First-principles data

aqueous cleavage of the Si-Sb bond of SiF3-SbH2 (a cluster model of antimony-doped silicon) by HF, 3 additional explicit water molecules, 1 M etchant, associative mechanism
functional: PBE0-D3(BJ)/SMD//B3LYP-D4
remark: this method missed its lab check
Gibbs energy of the reactant complex relative to the separated reactants (25 °C): 32.7 kJ/mol
Gibbs energy of the first transition state relative to the separated reactants (Si-F forms and H transfer, 25 °C): 37.0 kJ/mol
Gibbs energy of the first intermediate relative to the separated reactants (adduct, 25 °C): 11.7 kJ/mol
Gibbs energy of the second transition state relative to the separated reactants (Si-O forms, 25 °C): 56.6 kJ/mol
Gibbs energy of the second intermediate relative to the separated reactants (adduct, 25 °C): 47.4 kJ/mol
Gibbs energy of the third transition state relative to the separated reactants (Si-Sb breaks and 2 H transfers, 25 °C): 66.6 kJ/mol

HfO2, Hf recoil, baddeleyite, monoclinic angle β = 99°, a < b < c, 7 O nearest neighbours, 192-atom box at 0 K, PKA kicked along [-0.66 0.46 -1], 10° off the direction to a bonded neighbour, path passing 0.4 Å from the O atom 2.2 Å in front, single trajectory with a 61.6 eV PKA
functional: RPBE on r²SCAN geometries
remark: not checked against measurements
potential energy over the perfect crystal's (at the trajectory's highest frame): 44.58 eV

bare (0001) β-Si3N4, F atom (bonded to Si of the surface; F-surface Si 1.58 Å) of reacted SF6 (split into F2S (on N) and 4 × F (on Si)), areal coverage of 0.67 per square nanometer
functional: PBEsol ΔSCF on r²SCAN+rVV10 geometries
remark: its lab check passed, but had no case like this; the surface is metastable, as it has a lower form; other products may be lower
core-level F 1s binding energy (from the vacuum level of the adsorbate-free surface, calibrated to one measured line): 691.27 eV

a-In–Ga–Zn–O with cation ratio In:Ga:Zn = 3:2:1, In atom (bonded to 5 O; 3.89 Å from the defect) at an O vacancy holding two H (charge 0; as two H on metals; the missing O was bonded to 2 In, 1 Ga and 1 Zn; nearest metals Zn at 1.7 Å, Ga at 2.0 Å, In at 2.8 Å, In at 2.8 Å and In at 3.2 Å)
functional: r²SCAN
remark: such values missed their lab check, which had only other elements; a learned potential made the glass; includes a lasting rearrangement of the glass
quadrupole coupling C_Q of ¹¹⁵In: 270 MHz
field-gradient asymmetry η: 0.65